When monoclinic SrGaS3 (P21/c) is calculated with DFT (r2SCAN), the atomic volume is 23.6 Å3/atom.

When hexagonal Sc2Ge (P-62m) (no spin) is calculated with DFT (r2SCAN), the atomic volume is 20.6 Å3/atom.

When LaRhSiO5 (P212121) (no spin) is calculated with DFT (r2SCAN), the atomic volume is 12.0 Å3/atom.

We ran DFT (r2SCAN) on cubic Hf3Ti4Fe16In (P-43m) and found that its atomic volume is 13.9 Å3/atom.

We ran DFT (r2SCAN) on Li11CoGa4 (P-43m) and found that its atomic volume is 15.2 Å3/atom.

We ran DFT (r2SCAN) on W3Ge2 (P4/mmm) and found that its atomic volume is 15.3 Å3/atom.

We ran DFT (r2SCAN) on orthorhombic Mo5N4 (Pmn21) (no spin) and found that its atomic volume is 10.7 Å3/atom.

We ran r2SCAN+rVV10 on monoclinic Cu2HgRuSe4 (P21) and found that its atomic volume is 19.7 Å3/atom.